[r2SCAN+rVV10] MgZn2As2 (space group P-3m1): average volume per atom = 18.8 Å³/atom
[DFT-r2SCAN] Ba3SiTeSe4 (space group P4/ncc, no. 130): ρ = 4.97 g/cc, decomposition energy (negative if stable) = 45 meV per atom, atomisation energy per atom = 4.33 eV atom⁻¹
[r2SCAN+rVV10] Sc5O7 (space group C2/m, no. 12): ρ = 4.30 g/cc, decomposition energy (negative if stable) = 44 meV per atom, atomisation energy per atom = 7.18 eV atom⁻¹, total DOS at the Fermi energy = 0.11 per eV per atom
[DFT-r2SCAN] NaLi2Sc4W3Mo2Co2 (space group P4/mmm): average volume per atom = 18.9 Å³/atom